Compound, Space group, Case, Method, Result
pyrite-type SiN2, -, +2.4% biaxial strain in the (001) plane, DFT-PBEsol, computed electronic band gap 4.8 eV
Au3 Cu7, "C2/m, no. 12", -, PET-OMAD-S (machine-learned potential), G_Hill 44.43 GPa; VRH Young's modulus 121.5 GPa; ν (Hill average) 0.367; isotropic aggregate VP 4.012 km/s; transverse wave speed cT in a polycrystalline solid 1.840 km/s; θD from elastic constants 261.8 K
Ni2CuGa, P4/mmm, -, mBEEF, E_f -0.3 eV per atom
FeO, P63/mmc, -, AM05, computed electronic band gap 0.0 eV